Calculated properties

At the r2SCAN level, Rb3Cu2F6 in I4/mmm shows a formation energy per atom of -2.3 eV atom⁻¹. At the r2SCAN level, V5Ru2Rh in I4/mmm shows a formation energy per atom of -0.3 eV atom⁻¹. At the r2SCAN level, MgPd15Cu4 in P4/mmm, tetragonal shows a formation energy per atom of -0.1 eV atom⁻¹. At the r2SCAN+U level, Ba2ZnFe2F14 in Pc, monoclinic shows a formation energy per atom of -2.9 eV atom⁻¹.